{"formula": "orthorhombic K2NiP", "sg": "Cmcm", "xc": "DFT-r2SCAN", "largest atomic moment [μB]": 0.75, "magnetisation [T]": 0.11, "size of the spin polarisation at Fermi level [%]": 100, "lead of parallel spins over the best other order [meV per magnetic atom]": 3.3}